LDA (VWN) run on h-boron nitride (space group P6_3/mmc, #194), at a pressure of 1.5 GPa (remark: doubtful) finished: hole mass (harmonic mean over directions) = 0.880 m_e
r2SCAN run on BaSrHf2O6 (space group Imm2), at 20 GPa finished: hole mass (harmonic mean over directions) = 0.777 m_e
r2SCAN run on wurtzite CdTe (space group P63mc) finished: hole mass (harmonic mean over directions) = 0.246 m_e [measured: CdTe (zincblende, F-43m): hole mass 0.63 m_e (300 K)]
rev-vdW-DF2 run on ZnSnO2 (space group P4mm, #99), at a pressure of 3 GPa (remark: doubtful) finished: hole mass (harmonic mean over directions) = 0.703 m_e
LDA run on chalcopyrite magnesium silicon diphosphide finished: hole mass (harmonic mean over directions) = 0.329 m_e
PBE+D4 run on Al2SeS (space group R3m, #160), +2.4% (0001) biaxial strain finished: hole mass (harmonic mean over directions) = 0.443 m_e, energy relative to the unstrained cell = 9.853 meV/atom, mean in-plane stress, positive in tension = 2.783 GPa
PBE run on YGaAl2N4 (space group P3m1) finished: hole mass (harmonic mean over directions) = 0.886 m_e
PBE+D3 run on BaZnNF (space group P4/nmm, #129) finished: hole mass (harmonic mean over directions) = 0.841 m_e
PW91 run on KNaZn2F6 (space group Fm-3m, #225), +3% axial strain in the [001] direction (remark: doubtful) finished: hole mass (harmonic mean over directions) = 1.125 m_e
mBJ run on ZrGeO4 (space group I-4m2) (remark: doubtful) finished: hole mass (harmonic mean over directions) = 5.958 m_e
PBE+D3(BJ) run on HfZrSnS6 (space group P3m1, #156), +2% biaxial strain in (0001), no Poisson relaxation finished: hole mass (harmonic mean over directions) = 0.716 m_e, energy relative to the unstrained cell = 8.160 meV/atom, mean in-plane stress, positive in tension = 3.015 GPa
PBE+SOC run on GaAlAsSb (space group R3m, #160) finished: hole mass (harmonic mean over directions) = 0.104 m_e